crystal & symmetry & system & method & nearest-neighbour distance dNN of Sb (neighbour: F), charge +2 [Å] & off-center displacement of Sb (charge state +2) [Å] & nearest-neighbour distance dNN of Sb (neighbour: F), charge 0 [Å] & off-center displacement of Sb (charge state 0) [Å] & nearest-neighbour distance dNN of Sb (neighbour: F), charge -2 [Å] & off-center displacement of Sb (charge state -2) [Å] \\
\hline
α-AlF3 & R-3c & Sb on Al's site & DD-RSH-CAM & 1.83 & 0.01 & 2.06 & 0.11 & 1.99 & 0.97 \\